First-principles data

Hg₂TeS (space group P4/mmm), at p = 1 GPa by PBEsol -> density of states within about 0.2 eV of the Fermi level 0.449 states/eV per atom, mean Fermi velocity 7.188 10⁵ m/s
CsKFe₄As₄ (cesium potassium iron arsenide) (space group Cmmm), uniaxial strain ε = -0.75% along [100] by PBEsol -> density of states within about 0.2 eV of the Fermi level 0.850 states/eV per atom, spin polarisation near the Fermi level -65.09 %, largest spin moment on one atom 0.859 μB
TaReTe4 (space group P-6m2) by PBE -> density of states within about 0.2 eV of the Fermi level 0.802 states/eV per atom
ZrWMo₂N₄ (zirconium tungsten molybdenum nitride) (space group P2/m), at p = 4.5 GPa by rVV10 -> density of states within about 0.2 eV of the Fermi level 0.459 states/eV per atom
La₃AlC (lanthanum aluminum carbide) (space group Pm3̄m) by PBE -> density of states within about 0.2 eV of the Fermi level 0.789 states/eV per atom, shear modulus (Hill average) 35.80 GPa, Young's modulus (Hill average) 88.68 GPa, elastic constant C11 105.1 GPa, elastic constant C12 32.29 GPa, elastic constant C44 35.39 GPa
OsNBr (space group P6̄m2) by rVV10 -> density of states within about 0.2 eV of the Fermi level 0.858 states/eV per atom
LaIn₃ intermetallic (space group Pm3̄m) by AM05 -> density of states within about 0.2 eV of the Fermi level 0.517 states/eV per atom
Cd₃SSe₂ (space group P3̄m1) by LDA (remark: doubtful) -> density of states within about 0.2 eV of the Fermi level 0.184 states/eV per atom
SnPbGe₂ (tin lead germanide) (space group R3m), uniaxial strain ε = -0.5% along [0001] by PBE -> density of states within about 0.2 eV of the Fermi level 0.122 states/eV per atom, energy relative to the unstrained cell 0.198 meV/atom, uniaxial stress, positive in tension -0.352 GPa
Zr₂NbCN₂ (space group Imm2) by LAK -> density of states within about 0.2 eV of the Fermi level 0.311 states/eV per atom
Co₅Pd₃ intermetallic (space group C2/m), uniaxial strain ε = -3% along [010] by vdW-DF-cx -> density of states within about 0.2 eV of the Fermi level 1.026 states/eV per atom, spin polarisation near the Fermi level -73.39 %, largest spin moment on one atom 1.817 μB
Sn₂GeC (space group Cm) by PBE -> density of states within about 0.2 eV of the Fermi level 0.434 states/eV per atom, mean Fermi velocity 6.144 10⁵ m/s
PbHgAsBr (space group R3m), in the unit cell of CdHgAsBr by PBEsol -> density of states within about 0.2 eV of the Fermi level 0.313 states/eV per atom, mean Fermi velocity 3.081 10⁵ m/s
Sr2TiRuO6 (space group I4/m) by LAK -> density of states within about 0.2 eV of the Fermi level 0.216 states/eV per atom, spin polarisation near the Fermi level -100 %, largest spin moment on one atom 1.488 μB
AgAl intermetallic (space group Cmmm) by RPBE -> density of states within about 0.2 eV of the Fermi level 0.265 states/eV per atom, mean Fermi velocity 10.49 10⁵ m/s
ScFePd intermetallic (space group Imma) by SCAN -> density of states within about 0.2 eV of the Fermi level 0.699 states/eV per atom, spin polarisation near the Fermi level -25.08 %, largest spin moment on one atom 2.854 μB
AgAu4In (space group P-6m2) by TPSS -> density of states within about 0.2 eV of the Fermi level 0.279 states/eV per atom
TaMoP2Cl2 (space group P-6m2), at 4 GPa by vdW-DF -> density of states within about 0.2 eV of the Fermi level 0.697 states/eV per atom
FePt (iron platinum) (space group Pm3̄m) by vdW-DF-cx (remark: not the ground state) -> density of states within about 0.2 eV of the Fermi level 1.405 states/eV per atom, mean Fermi velocity 3.048 10⁵ m/s, spin polarisation near the Fermi level -82.64 %, largest spin moment on one atom 3.029 μB [observed: FePt (chemically ordered): ordered moment = 2.8 μB (for Fe, neutron diffraction)]
PdNiSi4 (space group R-3m) by PBE -> density of states within about 0.2 eV of the Fermi level 0.343 states/eV per atom
CoCuAl₂ intermetallic (space group P4/mmm), at p = 6 GPa by PBEsol -> density of states within about 0.2 eV of the Fermi level 0.461 states/eV per atom, mean Fermi velocity 4.755 10⁵ m/s, spin polarisation near the Fermi level 5.36 %
ReSnTe4 (space group P3m1) by r²SCAN+rVV10 -> density of states within about 0.2 eV of the Fermi level 0.808 states/eV per atom
B27 titanium monosilicide, uniaxial strain ε = +1% along [010] by PBE -> density of states within about 0.2 eV of the Fermi level 0.278 states/eV per atom
SnTiMoTe₆ (tin titanium molybdenum telluride) (space group Cm) by PBE -> density of states within about 0.2 eV of the Fermi level 0.542 states/eV per atom